DFT results

- Sn5PbS2Se4 (C2/m): PBEsol enthalpy of formation -0.47 eV per atom
- Li2HfZnIn2 (I4mm, no. 107): PET-OMAD-S (machine-learned potential) enthalpy of formation -0.24 eV per atom
- Y4ZrCu (P4/mmm, no. 123): SevenNet-l3i5 (machine-learned potential) enthalpy of formation -0.06 eV per atom
- TeSbBr (P3m1, no. 156): r²SCAN+D4 enthalpy of formation -0.49 eV per atom